When Al4GeO8 (space group C2/m) is calculated with PBE+D3(BJ), the calculated widest band gap in the vicinity of the Fermi level is 3.940 eV and the calculated energy separation between the highest filled and lowest empty states is 3.940 eV.

When SnTiO4 (space group Pmn2_1) is calculated with MACE-MPA-0 (machine-learned potential), the formation energy per atom is -2.48 eV atom⁻¹.

When a V(Sc)^{0} center in rock-salt scandium arsenide (As-rich limit, 32-atom supercell) is calculated with DFT-LDA (remark: doubtful: it includes the strain energy of another functional's geometry), the ΔEf is 2.71 eV.

When a V(Cd)^{0} center (site 4 of 4) in Cd6SSe5 (space group R3) (24 atoms/cell) is calculated with DFT-LDA (remark: doubtful), the net μ_spin per cell is 0.465 μB and the maximum site-projected spin moment is 0.067 μB.

We ran AM05 on ordered Sc0.5Ga0.5N (1 0 0) (space group Pmn2_1) (film thickness 10.0 Å) and found that its ionization potential (IP) is 4.26 eV.

When MgZnHF3 (1 1 0) (space group Cmcm) (film thickness 13.5 Å) is calculated with DFT (PBE) (remark: doubtful: it includes the strain energy of another functional's geometry), the surface energy per unit area is 0.65 J m⁻².

We ran PET-OMat-S (machine-learned potential) on the (010) surface of TaWMo (space group Fmm2) (11.5 Å film) and found that its surface energy per unit area is 2.81 J m⁻².

When FeB-type zirconium monogermanide (1 0 0) (film thickness 3.5 Å) is calculated with DFT (PBEsol), the work function Φ is 3.25 eV.